## Si (Fd-3m), interstitial Si at the Frank partial of vacancy type, Burgers vector 1/3⟨111⟩, line along ⟨110⟩, fault plane (111), core structure: 5/7 ring, with every atom fourfold, one defect per 15.4 Å of line
dielectric-dependent r2SCAN hybrid on r2SCAN geometries results
remark: the same calculation in r2SCAN missed its lab check; may include the metastable core's own relaxation
dislocation binding energy with the Fermi level at the middle of the band gap, positive if attractive, defect charge +2 in the bulk and 0 at the dislocation core: 2.93 eV

## GaAs (F-43m), Si on Ga's site at the As core of the Frank partial of vacancy type, Burgers vector 1/3⟨111⟩, line along ⟨110⟩, fault plane (111), lowest core structure found, one defect per 16.0 Å of line
HSE06 on r2SCAN geometries results
remark: the same calculation in r2SCAN missed its lab check in Si; includes the potential of a charged line, which depends on the cell
defect–dislocation interaction energy at defect charge q = +1, with attraction counted as positive: 0.43 eV